monoclinic Eu2Mo3O12 (C2/c), v_Mo^0 defect, Mo-rich / r2SCAN meta-GGA / formation energy E_f: 8.1 eV
rhombohedral CaPb2MgO6 (R3), v_Pb^0 defect, Pb-rich / r2SCAN meta-GGA / formation energy E_f: 6.3 eV